1. cubic BaCl2 (Fm-3m), (111) surface, 8.5 Å film: PBE0@PBE theoretical smallest direct gap 7.441 eV
2. Rb$_{2}$Sn$_{2}$O$_{3}$ (R-3m): HSE06@PBE theoretical band gap 1.48 eV